Calculated properties

4H-SiC, defect pair of a titanium substitutional on silicon and a chlorine substitutional on carbon, 4H polytype, charge 0, spin 1/2, on the quasi-cubic site of C and the quasi-cubic site of Si, about Cs symmetry, nucleus: Si with 4 C at 1.83 to 1.90 Å, 3.23 Å from the atom with the most spin, mean of 2 alike
functional: r2SCAN on HSE06 geometries
remark: the ground state is unsure; the isotropic part lacks core polarization
isotropic ²⁹Si hyperfine coupling a: -14.2 MHz
axial ²⁹Si hyperfine coupling b (A∥ = a + 2b): -1.04 MHz

zircon-type HfSiO4, defect pair of a silicon antisite on the hafnium site and a fluorine substitutional on oxygen, charge +2, spin 1/2, about C1 symmetry, nucleus: Si with 4 O at 1.57 to 1.67 Å, 1.67 Å from the atom with the most spin
functional: r2SCAN on HSE06 geometries
remark: the isotropic part lacks core polarization
isotropic ²⁹Si hyperfine coupling a: 29.1 MHz
axial ²⁹Si hyperfine coupling b (A∥ = a + 2b): -0.44 MHz